Simulation summary

otherwise Cl-saturated Si(001)(2×1) containing rebonded SB steps, reaction Br* + H* → HBr(g) (recombinative desorption) at two neighbouring rebonded atoms at a step's foot (Si-Br and Si-H), cell cross-section 4.73 nm² parallel to the surface; r²SCAN+rVV10 (remark: the saddle may be that of another motion); TS distance between the Br and H atoms that become bonded: 1.43 Å; R(Si-H) in the transition-state geometry, bond broken: 3.79 Å; R(Si-Br) in the transition-state geometry, bond broken: 2.64 Å; νi(TS), lower bound: 263 cm^-1